{"compound": "rhombohedral Zn₂Be₂MgS₅", "space_group": "No. 160", "system": "R3m site ordering, fraction of unlike pairs = 40%", "method": "HSE", "calculated E_gap [eV]": 4.04}
{"compound": "trigonal FeMnCsO₆", "space_group": "No. 162", "method": "BEEF-vdW", "remark": "not the ground state; doubtful: it includes the strain energy of another functional's geometry", "ΔEf [eV/atom]": -1.23}
{"compound": "tetragonal Ni₅Pd₄Fe₄", "space_group": "No. 87", "method": "BEEF-vdW", "calculated E_gap [eV]": 0.00}
{"compound": "KLi2LaBi2", "space_group": "P-3m1", "method": "r²SCAN", "C13 [GPa]": 12.08, "C33 [GPa]": 28.67, "C44 [GPa]": 17.54, "νH": 0.165, "longitudinal sound velocity vl (polycrystalline) [km/s]": 3.045, "polycrystalline transverse sound velocity [km/s]": 1.929}
{"compound": "trigonal Mn₂GeBr₆", "space_group": "No. 162", "method": "r²SCAN+rVV10", "lowest Γ-point phonon frequency excluding acoustic modes (imaginary reported as negative) [1/cm]": 52.31}
{"compound": "GdNbO4", "space_group": "I41/a", "system": "+2.4% biaxial strain in the (001) plane", "method": "v2-sregTM", "net magnetization [μ_B/atom]": 1.17}
{"compound": "orthorhombic Ni₂Ru₂WNb", "space_group": "No. 44", "method": "r²SCAN", "average volume per atom [Å^3/atom]": 13.7}
{"compound": "tetragonal TiGeSe", "space_group": "No. 129", "method": "LDA", "average volume per atom [Å^3/atom]": 16.1}
{"compound": "monoclinic C₆N₄", "space_group": "No. 14", "system": "(010) biaxial strain, ε = -0.8%", "method": "MVS", "average electron effective mass [m₀]": 1.40}
{"compound": "C4H5Br3O3", "space_group": "P-1", "system": "at 6 GPa", "method": "HSE06+D3", "calculated E_gap [eV]": 4.45}
{"compound": "monoclinic GaNi₄Ca₄", "space_group": "No. 12", "method": "r²SCAN+rVV10", "average DOS within approximately ±0.2 eV of the Fermi level [states/eV per atom]": 0.507}
{"compound": "rhombohedral InCuGe₂O₆", "space_group": "No. 146", "system": "with the lattice vectors of CuInSn₂O₆", "method": "HSE", "calculated E_gap [eV]": 0.00}
{"compound": "orthorhombic C₈O₄Se₂", "space_group": "No. 29", "method": "r²SCAN+D3(BJ)", "directionally averaged hole effective mass (harmonic mean) [m₀]": 1.697}
{"compound": "rhombohedral Zn₅Cd₃Te₈", "space_group": "No. 160", "method": "PBEsol+D3(BJ)", "calculated E_gap [eV]": 0.93}
{"compound": "PbTe", "space_group": "P63/mmc", "system": "-1% uniaxial strain along [0001]", "method": "r²SCAN", "median energy of optical excitations [eV]": 2.668, "strain energy per atom [meV/atom]": 0.535, "uniaxial tensile stress (negative in compression) [GPa]": -0.490}
{"compound": "triclinic Zn₂SnCd₂Te₅", "space_group": "No. 1", "system": "Cm site ordering, fraction of unlike pairs = 37%", "method": "GGA-PBEsol", "remark": "doubtful: the cells may differ in a second way, such as a distortion that only some of them made, so their differences needn't come from the stated change", "ΔE vs. Imm2 order [meV/atom]": -11.66}
{"compound": "tetragonal Sn₂AuPdCu₂", "space_group": "No. 129", "method": "GGA-PBEsol", "average DOS within approximately ±0.4 eV of the Fermi level [states/eV per atom]": 0.326}
{"compound": "Ba3Fe2O5", "space_group": "Immm", "method": "GGA-PBEsol", "ΔEf [eV/atom]": -2.06}
{"compound": "tetragonal PdCo₂Fe₉", "space_group": "No. 123", "method": "EAM (force field)", "average volume per atom [Å^3/atom]": 11.8}
{"compound": "orthorhombic CuNi₂", "space_group": "No. 71", "method": "EAM (force field)", "average volume per atom [Å^3/atom]": 11.2}
{"compound": "Cs4CdAs2", "space_group": "R-3m", "method": "HSE", "average electron effective mass [m₀]": 0.28}
{"compound": "monoclinic HgCuCs₄As₂", "space_group": "No. 12", "method": "PET-OMAD-S (machine-learned potential)", "average volume per atom [Å^3/atom]": 35.0}
{"compound": "cubic Sc₆Mg₂O", "space_group": "No. 225", "method": "SCAN+rVV10", "average DOS within approximately ±0.2 eV of the Fermi level [states/eV per atom]": 0.955}
{"compound": "triclinic C₆H₄F₈N₂O₆", "space_group": "No. 2", "method": "rVV10", "remark": "doubtful", "average electron effective mass [m₀]": 7.71}